First-principles data

Calculations on Mg₂Hg₃Se₅ (I4̄m2) with r²SCAN yield a harmonic average of the effective mass of holes over crystal directions of 0.207 m₀ and a median optical transition energy E_med of 4.159 eV.
With r²SCAN+D3(BJ), we obtain for SiF4 (C2/c) (remark: doubtful) a harmonic average of the effective mass of holes over crystal directions of 6.794 m₀.
Calculations on a two-dimensional structure of As₄S₃Te₃ (-3% biaxial strain in its plane) with GGA-PBEsol (remark: doubtful) yield a harmonic average of the effective mass of holes over crystal directions of 0.308 m₀.
Calculations on Ge₆H₁₂N₃OP (R3m) with rVV10 yield a harmonic average of the effective mass of holes over crystal directions of 4.436 m₀, a shear modulus (VRH average) of 5.73 GPa, an E_VRH of 14.99 GPa, a second-order elastic constant C11 of 19.14 GPa and a second-order elastic constant C12 of 7.77 GPa.